First-principles data

HSE06 predicts that Co substituting for Zn (CoZn) (site 2 of 3) in Ba2Zn4In3Sn (C222, No. 21) (sublattice concentration 1/12) (remark: doubtful) has a substitutional energy of 0.43 eV.
MACE-MPA-0 (machine-learned potential) gives Ru substituting for Co (RuCo) (next to 4 Mn and 8 Ni) in MnFeCo2Ni4 (P4/mmm, No. 123) (sublattice concentration 1/8) a substitutional energy of 0.32 eV.
r²SCAN+rVV10 predicts that Pb substituting for Hg in stannite Cu2HgGeS4 (I-42m) (1 in 4) has a substitutional energy of 0.06 eV.
HSE06 predicts that Ge substituting for Al (GeAl) in AgZn2AlO4 (I-42m, No. 121) (sublattice concentration 1/4) (remark: doubtful: it includes the strain energy of another functional's geometry) has a substitutional energy of 3.94 eV.
SG4 predicts that Pt substituting for Cu (PtCu) in Pd5CuIn2 (Pbam, No. 55) (sublattice concentration 1/4) (remark: doubtful: it includes the strain energy of another functional's geometry) has a substitutional energy of 0.17 eV.
HSE06 predicts that Ni substituting for Ru (NiRu) in Ti3Ru (Cmcm, No. 63) (sublattice concentration 1/8) has a substitutional energy of 1.26 eV.
PET-OMat-S (machine-learned potential) predicts that Co substituting for Pt (CoPt) in MgLaPtGe2 (I-4m2, No. 119) (sublattice concentration 1/5) has a substitutional energy of 1.51 eV.
HSE06 gives Hf substituting for Y (next to 12 Si) in Y2PtSi3 (P6/mmm) (1 in 8) (remark: doubtful) a substitutional energy of 1.44 eV.
LDA predicts that O substituting for N (site 3 of 4) in In6N4PAs (P3m1) (1 in 12) (remark: doubtful: it includes the strain energy of another functional's geometry) has a substitutional energy of -2.23 eV.
r²SCAN+rVV10 gives Nb substituting for Zn (NbZn) in spinel zinc gallium oxide (sublattice concentration 1/4) a substitutional energy of 2.56 eV.
rev-vdW-DF2 predicts that Al substituting for Ge (AlGe) in Sn2GeSi2 (C2/m, No. 12) (sublattice concentration 1/6) (remark: doubtful: it includes the strain energy of another functional's geometry) has a substitutional energy of 0.26 eV.
PBEsol predicts that P substituting for O (PO) (site 1 of 3) in La4Ni3O8 (La-438) (Fmmm, No. 69) (sublattice concentration 1/16) (remark: doubtful) has a substitutional energy of 5.13 eV.
SCAN+rVV10 predicts that Br substituting for Cl in CuH3NCl (I213) (1 in 8) (remark: doubtful: it includes the strain energy of another functional's geometry) has a substitutional energy of 0.37 eV.
r²SCAN+SOC predicts that In substituting for Sn (site 3 of 3) in Ru5Sn7 (I4mm) (1 in 21) (remark: doubtful: it includes the strain energy of another functional's geometry) has a substitutional energy of 0.16 eV.
r2SCAN predicts that Al substituting for Sn (site 3 of 3) in SrSn5Te6 (C2/m) (1 in 15) (remark: doubtful) has a substitutional energy of 0.50 eV.
PBEsol predicts that Zn substituting for Si (ZnSi) in Heusler Co2FeSi (sublattice concentration 1/8) has a substitutional energy of 0.85 eV.